- CaCuScTe3 (No. 63): r2SCAN+rVV10 EFG Vzz (Ca) -1.13 ×10²¹ V/m², Ca quadrupolar asymmetry parameter ηQ 0.29, absolute value of the nuclear quadrupole coupling constant of calcium 1.11 MHz, maximum calcium nuclear quadrupole resonance (NQR) frequency 0.237 MHz, EFG Vzz (Cu) 0.69 ×10²¹ V/m², Cu quadrupolar asymmetry parameter ηQ 0.10
- La2Pd4As3P (No. 115): r²SCAN EFG Vzz (La) -2.60 ×10²¹ V/m², La quadrupolar asymmetry parameter ηQ 0.04, absolute value of the nuclear quadrupole coupling constant of lanthanum 12.9 MHz, maximum lanthanum nuclear quadrupole resonance (NQR) frequency 2.77 MHz, EFG Vzz (P) -4.20 ×10²¹ V/m², P quadrupolar asymmetry parameter ηQ 0.00